Formula & System & Functional & Remark & Nearest-neighbour P–Sc distance, charge state -3 [Å] \\
\hline
cubic Sc$_{2}$O$_{3}$ & interstitial phosphorus (P$_\text{i}$) & HSE06 hybrid DFT & the guest may have taken a host atom's site & 2.27 \\